Simulation summary

compound & symmetry & system & method & remark & result \\
\hline
ZrSi4C5 & I-4, No. 82 & on the lattice of TiSi4C5 & GFN1-xTB (tight binding) & without LO-TO splitting & ω_max(Γ) 809 cm⁻¹ \\
Ba3SiS5 & I4/mcm & - & GGA-PBEsol & - & hole effective mass (harmonic mean over directions) 0.616 m_e; Hill shear modulus 25.96 GPa; Hill Young's modulus EH 65.27 GPa; second-order elastic constant C11 65.87 GPa; second-order elastic constant C12 26.49 GPa \\
MgZr2Rh & P4mm, No. 99 & +0.5% uniaxial strain along [110] & r²SCAN & without LO-TO splitting & ω_max(Γ) 284 cm⁻¹ \\
CaCdZn2Te4 & P-4m2, No. 115 & - & mBJ & - & effective mass of electrons 0.22 m_e \\
Sc2GeS & I-42d, No. 122 & - & HSE06 & - & calculated Eg (direct) 0.887 eV; hole effective mass (harmonic mean over directions) 1.043 m_e \\
Ga3Al4P6Bi & R3m & - & PET-MAD-S 1.6 (machine-learned potential) & - & enthalpy of formation -0.51 eV atom⁻¹ \\
MgNiTh2N4 & Pmm2 & +1.5% shear strain between [001] and [100] & HSE06 & doubtful & calculated Eg (direct) 0.855 eV \\
BiCuO4 & Cmmm, No. 65 & -0.5% biaxial strain in the (001) plane & SCAN & - & density of electronic states g(E) within roughly 0.2 eV on either side of the Fermi level 0.374 states/eV per atom \\
Hf2Ta3VC4 & C2, No. 5 & - & r2SCAN+D3(BJ) & - & atomic volume 13.2 Å3/atom \\
In7Al & P-6m2 & - & GGA-PBEsol & - & mass density 6.980 g/cm3; average nearest-neighbor distance 3.233 angstrom; unit cell dimension a 6.513 angstrom; unit-cell parameter c 5.379 angstrom; average In-site bond length (12 nearest neighbors) 3.271 angstrom \\
NiTa7 & P4/mmm, No. 123 & - & PET-OMat-S (machine-learned potential) & - & second-order elastic constant C44 44.91 GPa; VRH Poisson's ratio 0.390; longitudinal acoustic velocity (polycrystalline average) 3.993 km/s; polycrystalline transverse sound velocity 1.696 km/s; θD from elastic constants 220.4 K \\
TiNbCN & P-3m1, No. 164 & on the lattice of TiMoCN & HSE12 & - & density of electronic states g(E) within roughly 0.2 eV on either side of the Fermi level 0.214 states/eV per atom \\